Computed values

Within r2SCAN, tetragonal ordered Mg0.25Zn0.75Se(102) surface (#121) is found to have an ionization potential (IP) of 6.11 eV.